- tetragonal (NO2)H4F5 [I-4]: BSE on r2SCAN linear dichroism in N K-edge XAS 23.183 Mb, energy of the first N K-edge peak below the conduction band minimum (BSE) 9.7 eV
- orthorhombic hydrocyanic acid [Imm2]: BSE on r2SCAN linear dichroism in N K-edge XAS 15.782 Mb, energy of the first N K-edge peak below the conduction band minimum (BSE) 6.1 eV